With ωB97M-V/SMD//B3LYP-D4, we obtain for the process H2O + Si(OH)3(N(SiH3)2) → Si(OH)4 + SiH3(NHSiH3) in the aqueous phase (undissociated molecules at 1 mol/L in pure water, no explicit solvent) (remark: checked against only a few measurements) a Gibbs energy of reaction at 25 °C of -39.7 kJ/mol and an electronic energy of reaction of -20.1 kJ/mol.
With ωB97M-V/SMD//B3LYP-D4, we obtain for the reaction H2O2 + SiH2(OH)(SbH2) → H2O + SiH2(OH)(OSbH2) in aqueous solution (undissociated molecules at 1 mol/L in pure water, no explicit solvent) (remark: checked against only a few measurements) a Gibbs energy of reaction at 25 °C of -424.4 kJ/mol and an electronic energy of reaction of -439.3 kJ/mol.